Calculated properties

| Compound | Space group | System | Method | Remark | Result |
|---|---|---|---|---|---|
| Cu2GeTeSe2 | Cmc21 | - | r2SCAN meta-GGA | - | cell volume per atom 23.2 Å^3/atom |
| orthorhombic Sr2Ag3ZnAl4 | C222 | Mg_Ag defect (4-fold site), 1 in 9 | AM05 | - | substitution energy 0.51 eV |
| cubic MgTiZn2 | Fm-3m | (110) facet, 11.1 Å film | HSE06 hybrid DFT | - | work function φ 4.36 eV |
| tetragonal Ag2GaSnSe4 | I-4 | Ga_Sn[0] defect, 40-atom cell | optB88-vdW | - | near-Fermi-level density of states (DOS, window half-width ≈ 0.4 eV) 0.254 states/eV per atom |
| monoclinic Nb2W2S7Te | Cm | Bi_Nb defect (6-fold site), 1 in 8 | HSE12s | doubtful: the cells may differ in a second way, such as a distortion that only some of them made, so their differences needn't come from the stated change | near-Fermi-level density of states (DOS, window half-width ≈ 0.4 eV) 0.248 states/eV per atom |
| monoclinic Sn3Si5C3Ge5 | Pm | Bi_Ge defect (site 1 of 5), 1 in 10 | PET-MAD-S 1.6 (machine-learned potential) | - | substitution energy 1.85 eV |
| Fe3Co | P4/nmm | (100) surface, 7.0 Å film | HSE06 hybrid DFT | - | work function φ 3.56 eV |
| monoclinic Zr2AlSi2 | C2/c | (010) facet, 7.8 Å film | HSE06 hybrid DFT | - | near-Fermi-level density of states (DOS, window half-width ≈ 0.2 eV) 0.386 states/eV per atom |
| orthorhombic CdZn3Se2Te2 | Amm2 | Sb_Te defect (next to 2 Cd and 2 Zn), 1 in 8 | r2SCAN meta-GGA | - | substitution energy 1.63 eV |
| trigonal IrCoGeO6 | P-31m | - | MACE-MPA-0 (machine-learned potential) | - | incompressibility 114 GPa |
| tetragonal Mn2FeGa | P4/mmm | V_Ga[0] defect, 32-atom cell | DFT (PBEsol) | - | near-Fermi-level density of states (DOS, window half-width ≈ 0.4 eV) 0.997 states/eV per atom; spin polarization near the Fermi level 13.54 %; maximum atom-resolved spin moment 2.095 μ_B |
| hexagonal Hf6PdIn2 | P-62m | - | DFT-LDA | - | near-Fermi-level density of states (DOS, window half-width ≈ 0.4 eV) 1.007 states/eV per atom |
| Ti3In2 | R-3m | (10-11) surface, 3.9 Å film | HISS | - | magnetic moment 0.82 Bohr magnetons per atom |
| hexagonal Hf4GaSnN2 | P-6m2 | - | DFT (PBEsol) | - | near-Fermi-level density of states (DOS, window half-width ≈ 0.4 eV) 0.348 states/eV per atom |
| cubic RuCuAl2 | Fm-3m | (110) facet, 10.5 Å film | DFT-LDA | - | near-Fermi-level density of states (DOS, window half-width ≈ 0.2 eV) 0.418 states/eV per atom |
| Au6CuIn2 | P42/mnm | (001) surface, 8.0 Å film | HSE06 hybrid DFT | doubtful | near-Fermi-level density of states (DOS, window half-width ≈ 0.2 eV) 0.339 states/eV per atom |